Within PBEsol, a Hg atom occupying an Al lattice site (site 3 of 5) in ordered Sc0.125Al0.875N in Cm (doped with 14.3% mercury) is found to have a net spin magnetic moment per cell of 1 μ_B and a highest spin moment of any atom of 0.199 μ_B.
A Sb atom occupying a Se lattice site (site 2 of 4) in ordered W0.5Mo0.5Se2 in P-3m1 (site fraction 1/24) was studied in LDA (remark: doubtful), where its net spin magnetic moment per cell equals 0.000 μ_B and its highest spin moment of any atom equals 0.000 μ_B.